Simulation summary

[DFT-r2SCAN] LaLuTaNbO8 (P2), -2% biaxial strain in the (010) plane: harmonic mean of the directional hole effective masses = 2.052 m₀, strain energy = 11.27 meV/atom, average in-plane stress (tensile positive) = -6.866 GPa
[r2SCAN+D3(BJ)] BGa₂N₃ (R3): harmonic mean of the directional hole effective masses = 0.604 m₀
[optB88-vdW] C₂SiZr (R3m), using the TiSiC₂ cell parameters: harmonic mean of the directional hole effective masses = 0.605 m₀
[mBJ] Al₂NP (R3m): harmonic mean of the directional hole effective masses = 0.419 m₀
[DFT-r2SCAN] O₆Pb₂SnTi (P4mm): harmonic mean of the directional hole effective masses = 0.657 m₀
[DFT-PBEsol] CuLaOSe (P4/nmm), biaxially strained by -1.5% in the (110) plane, cell otherwise fixed: harmonic mean of the directional hole effective masses = 0.556 m₀, strain energy = 5.203 meV/atom, average in-plane stress (tensile positive) = -3.127 GPa [expt.: CuLaOSe (P4/nmm): hole mass = 1.6 m_e (film, 1.7e+21 carriers per cm³, Mg-doped, degenerate, Drude analysis with Hall data, free-carrier absorption)]
[DFT (LDA)] Ge3Si3N8 (Pm), -2.25% uniaxial strain along [010] (remark: doubtful): harmonic mean of the directional hole effective masses = 4.342 m₀
[PBE+D3(BJ)] HfSSe (C2/m), shear strain of +0.75% between the [010] and [001] directions: harmonic mean of the directional hole effective masses = 0.278 m₀, strain energy = 0.215 meV/atom, shear stress = 0.401 GPa
[DFT-PBEsol] H₆MgTl₂Zn (Fm3̄m), biaxially strained by +2.4% in the (110) plane, cell otherwise fixed (remark: doubtful): harmonic mean of the directional hole effective masses = 0.685 m₀
[DFT-PBE] O₆PbSrZr₂ (I4mm), using the SrPbTi₂O₆ cell parameters (remark: doubtful): harmonic mean of the directional hole effective masses = 0.796 m₀
[PBE+D2] ordered Ga₀.₆₂₅Al₀.₃₇₅Se (P3m1): harmonic mean of the directional hole effective masses = 0.305 m₀
[GLLB-SC] PbSSeZn (R3m): harmonic mean of the directional hole effective masses = 0.682 m₀
[DFT-PBEsol] Bi₄Sb₂Te₉, nanosheet: harmonic mean of the directional hole effective masses = 0.481 m₀
[DFT-PBEsol] Mg2TiSiO6 (R3), -3.6% uniaxial strain along [0001]: harmonic mean of the directional hole effective masses = 1.211 m₀, strain energy = 10.64 meV/atom, σ_uniaxial (tensile > 0) = -9.609 GPa
[DFT-r2SCAN] Hf₂O₈SiZr (I4̄m2): harmonic mean of the directional hole effective masses = 2.742 m₀
[WC] ordered Ga₀.₆Al₀.₄P (I4̄m2), using the Ga₃Al₂As₅ cell parameters: harmonic mean of the directional hole effective masses = 0.182 m₀